Computed values

Si-site Au in 4H-CSi (space group P6_3mc) (at the h site of Si, total magnetic moment 2 μ_B for q = +1 and 3 μ_B for q = 0) was studied in DFT-HSE06 (remark: from an extrapolated curve; such barriers missed their lab check, and real ones can be far lower), where its classical hole trapping barrier from configuration-coordinate potential energy curves, defect charge 0 before capture equals 0.08 eV. Within DFT-HSE06, Hf-site Cu in monoclinic HfO2 (total spin moment of 2 μB in the -1 charge state and 1 μB in the -2 charge state, with a metastable structure in the -2 charge state) (remark: the spin is unsure; the host also self-traps holes; such barriers missed their lab check, and real ones can be far lower) is found to have a classical hole trapping barrier from configuration-coordinate potential energy curves, defect charge -2 before capture of 0.21 eV and a non-radiative hole-capture barrier by Marcus theory, starting from charge state -2 of 0.15 eV. O-site S in sapphire (Al2O3) (overall spin moment 0 μB when the defect charge is +4, 1 μB when it is +3) was studied in DFT-HSE06 (remark: it has rearranged away from the named sites; one charge is never the lowest (negative U); an unsure charge correction; the carrier changes its orbital on the way; from an extrapolated curve; such barriers missed their lab check, and real ones can be far lower), where its ΔEb for electron capture, q = +4 (classical, from potential energy curves along the configuration coordinate) equals 0.68 eV. Within DFT-HSE06, a vacancy of La in hexagonal La2O3 (space group P-3m1) (net spin 1 μB at charge -2 and 0 μB at charge -3) (remark: one charge is never the lowest (negative U); the host also self-traps holes; from an extrapolated curve; such barriers missed their lab check, and real ones can be far lower) is found to have a classical hole trapping barrier from configuration-coordinate potential energy curves, defect charge -3 before capture of 0.01 eV and a non-radiative hole-capture barrier by Marcus theory, starting from charge state -3 of 0.03 eV. Within DFT-r2SCAN, Ga-site Ir in GaN (overall spin moment 1 μB when the defect charge is +1, 2 μB when it is 0) (remark: from an extrapolated curve; such barriers missed their lab check, and real ones can be far lower) is found to have a classical hole trapping barrier from configuration-coordinate potential energy curves, defect charge 0 before capture of 0.43 eV. S on O's site in bixbyite In2O3 (space group Ia-3) (net spin 0 μB at charge +2 and 1 μB at charge +1) was studied in HISS (remark: a lower electronic state was found; one charge is never the lowest (negative U); such barriers missed their lab check, and real ones can be far lower), where its ΔEb for electron capture, q = +2 (classical, from potential energy curves along the configuration coordinate) equals 0.33 eV. Within DFT-r2SCAN, O-site As in quartz (O2Si) (space group P3_221) (total spin moment of 1 μB in the +2 charge state and 0 μB in the +1 charge state, with a metastable structure in the +2 charge state) (remark: the spin is unsure; a lower state was found; such barriers missed their lab check, and real ones can be far lower) is found to have a classical hole trapping barrier from configuration-coordinate potential energy curves, defect charge +1 before capture of 0.28 eV. Within DFT-HSE06, Re on Si's site in diamond cubic Si (space group Fd-3m) (net spin 2 μB at charge +1 and 1 μB at charge 0) (remark: such barriers missed their lab check, and real ones can be far lower) is found to have a classical hole trapping barrier from configuration-coordinate potential energy curves, defect charge 0 before capture of 0.00 eV and a non-radiative hole-capture barrier by Marcus theory, starting from charge state 0 of 0.00 eV. H at an interstitial site adjacent to an O monovacancy in monoclinic Ga2O3 (at the O site with 3 Ga neighbors (average distance 1.91 Å), spin moment 1 μB in the +2 charge state and 0 μB in the +1 charge state, with the +1 charge state in a metastable structure) was studied in HISS (remark: one charge is never the lowest (negative U); the pair isn't bound at some charges; such barriers missed their lab check, and real ones can be far lower), where its ΔEb for electron capture, q = +2 (classical, from potential energy curves along the configuration coordinate) equals 0.28 eV and its electron capture barrier from Marcus theory (initial charge state +2) equals 0.18 eV. Fe on Si's site in β-Si3N4 (space group P63/m) (net spin 5 μB at charge -1 and 4 μB at charge -2) was studied in DD-r2SCAN (remark: such barriers missed their lab check, and real ones can be far lower), where its ΔEb for electron capture, q = -1 (classical, from potential energy curves along the configuration coordinate) equals 1.76 eV and its electron capture barrier from Marcus theory (initial charge state -1) equals 1.51 eV. Within HISS, Mo on Ge's site in diamond-cubic Ge (space group Fd-3m) (net spin 2 μB at charge 0 and 1 μB at charge -1) (remark: the spin is unsure; such barriers missed their lab check, and real ones can be far lower) is found to have a ΔEb for electron capture, q = 0 (classical, from potential energy curves along the configuration coordinate) of 0.00 eV and an electron capture barrier from Marcus theory (initial charge state 0) of 0.00 eV. Ga-site Ag in GaInO4Zn (space group P2/m) (ordered-cation model, N↑ − N↓ equivalent to 0 μB at q = 0 and 1 μB at q = -1) was studied in HISS (remark: such barriers missed their lab check, and real ones can be far lower), where its ΔEb for electron capture, q = 0 (classical, from potential energy curves along the configuration coordinate) equals 0.27 eV, its electron capture barrier from Marcus theory (initial charge state 0) equals 0.33 eV, its classical hole trapping barrier from configuration-coordinate potential energy curves, defect charge -1 before capture equals 0.17 eV and its non-radiative hole-capture barrier by Marcus theory, starting from charge state -1 equals 0.12 eV. H at an interstitial site in AlN (overall spin moment 1 μB when the defect charge is 0, 0 μB when it is -1) was studied in DFT-HSE06 (remark: one charge is never the lowest (negative U); such barriers missed their lab check, and real ones can be far lower), where its ΔEb for electron capture, q = 0 (classical, from potential energy curves along the configuration coordinate) equals 0.57 eV, its electron capture barrier from Marcus theory (initial charge state 0) equals 0.69 eV, its classical hole trapping barrier from configuration-coordinate potential energy curves, defect charge -1 before capture equals 0.49 eV and its non-radiative hole-capture barrier by Marcus theory, starting from charge state -1 equals 0.22 eV. Within DFT-r2SCAN, Zn-site Rh in OZn (overall spin moment 1 μB when the defect charge is +2, 2 μB when it is +1) (remark: such barriers missed their lab check, and real ones can be far lower) is found to have a classical hole trapping barrier from configuration-coordinate potential energy curves, defect charge +1 before capture of 0.13 eV. Within HISS, Ga-site Hf in AsGa (overall spin moment 0 μB when the defect charge is +1, 1 μB when it is 0) (remark: such barriers missed their lab check, and real ones can be far lower) is found to have a ΔEb for electron capture, q = +1 (classical, from potential energy curves along the configuration coordinate) of 0.13 eV and an electron capture barrier from Marcus theory (initial charge state +1) of 0.12 eV. A vacancy of P in zinc-blende InP (space group F-43m) (net spin 1 μB at charge +2 and 0 μB at charge +1) was studied in DFT-r2SCAN (remark: one charge is never the lowest (negative U); one vibration describes it poorly; one charge would lose its carrier to a band; such barriers missed their lab check, and real ones can be far lower), where its ΔEb for electron capture, q = +2 (classical, from potential energy curves along the configuration coordinate) equals 0.45 eV and its classical hole trapping barrier from configuration-coordinate potential energy curves, defect charge +1 before capture equals 0.28 eV.